DFT results

| Crystal | Symmetry | Theory | Result |
|---|---|---|---|
| Mg2NiCuGe2 | Ibam | r2SCAN | absolute value of the nuclear quadrupole coupling constant of nickel 2.61 MHz; highest NQR transition frequency for Ni 1.45 MHz; Cu-site Vzz -1.08 ×10²¹ V/m²; ηQ(Cu) 0.74; absolute value of the nuclear quadrupole coupling constant of copper 5.77 MHz; highest NQR transition frequency for Cu 3.14 MHz |
| orthorhombic Rb₂Pt₃S₄ | Fmmm, no. 69 | r2SCAN+rVV10 | absolute value of the nuclear quadrupole coupling constant of sulfur 6.60 MHz; highest NQR transition frequency for S 3.31 MHz |
| monoclinic C₆H₁₄ClNO | P2₁, no. 4 | r2SCAN+rVV10 | absolute value of the nuclear quadrupole coupling constant of nitrogen 1.18 MHz; highest NQR transition frequency for N 1.16 MHz; Cl-site Vzz -3.04 ×10²¹ V/m²; ηQ(Cl) 0.08; absolute value of the nuclear quadrupole coupling constant of chlorine 6.00 MHz; highest NQR transition frequency for Cl 3.00 MHz |
| NaPdIO6 | P312 | r2SCAN | absolute value of the nuclear quadrupole coupling constant of iodine 102 MHz; highest NQR transition frequency for I 30.5 MHz; O-site Vzz -15.0 ×10²¹ V/m²; ηQ(O) 0.66; absolute value of the nuclear quadrupole coupling constant of oxygen 9.26 MHz; highest NQR transition frequency for O 2.59 MHz |
| rhombohedral KUS₂ | R3̄m, no. 166 | r2SCAN+rVV10 | absolute value of the nuclear quadrupole coupling constant of sulfur 0.074 MHz; highest NQR transition frequency for S 0.037 MHz |
| tetragonal La₂Pt₄GaSi₃ | P4̄m2, no. 115 | r2SCAN | absolute value of the nuclear quadrupole coupling constant of gallium 19.3 MHz; highest NQR transition frequency for Ga 9.66 MHz |
| BaReH9 | Cmcm | r2SCAN | absolute value of the nuclear quadrupole coupling constant of rhenium 50.5 MHz; highest NQR transition frequency for Re 15.1 MHz |
| orthorhombic SrCeCuSe₂S | Cmcm, no. 63 | r2SCAN+rVV10 | absolute value of the nuclear quadrupole coupling constant of copper 4.50 MHz; highest NQR transition frequency for Cu 2.26 MHz; Se-site Vzz 11.1 ×10²¹ V/m²; ηQ(Se) 0.26; S-site Vzz 6.09 ×10²¹ V/m²; ηQ(S) 0.74 |
| CaMgSn | Pnma | r2SCAN | absolute value of the nuclear quadrupole coupling constant of magnesium 2.13 MHz; highest NQR transition frequency for Mg 0.604 MHz; Sn-site Vzz 7.63 ×10²¹ V/m²; ηQ(Sn) 0.23 |
| AlTaW2O8 | P2/c | r2SCAN+U | absolute value of the nuclear quadrupole coupling constant of tantalum 603 MHz; highest NQR transition frequency for Ta 124 MHz; W-site Vzz 17.6 ×10²¹ V/m²; ηQ(W) 0.78 |
| tetragonal La₅Cu₂Al | I4/mcm, no. 140 | r2SCAN | absolute value of the nuclear quadrupole coupling constant of aluminum 0.795 MHz; highest NQR transition frequency for Al 0.238 MHz |
| PbGdAgS3 | C2/m | r2SCAN | absolute value of the nuclear quadrupole coupling constant of gadolinium 58.1 MHz; highest NQR transition frequency for Gd 29.4 MHz |
| tetragonal Ti₂Ru₅GeB₂ | P4/mbm, no. 127 | r2SCAN | absolute value of the nuclear quadrupole coupling constant of germanium 32.9 MHz; highest NQR transition frequency for Ge 5.48 MHz; B-site Vzz 0.15 ×10²¹ V/m²; ηQ(B) 0.22; absolute value of the nuclear quadrupole coupling constant of boron 0.147 MHz; highest NQR transition frequency for B 0.074 MHz |
| InRuF6 | C2/m | r2SCAN+rVV10 | absolute value of the nuclear quadrupole coupling constant of ruthenium 182 MHz; highest NQR transition frequency for Ru 54.3 MHz |
| orthorhombic ZrCuIn | Cmcm, no. 63 | r2SCAN | absolute value of the nuclear quadrupole coupling constant of copper 3.31 MHz; highest NQR transition frequency for Cu 1.81 MHz; In-site Vzz -9.64 ×10²¹ V/m²; ηQ(In) 0.50; absolute value of the nuclear quadrupole coupling constant of indium 180 MHz; highest NQR transition frequency for In 29.4 MHz |
| Sr2Zn3Al4Ge | P-4m2 | r2SCAN | absolute value of the nuclear quadrupole coupling constant of germanium 35.2 MHz; highest NQR transition frequency for Ge 5.87 MHz |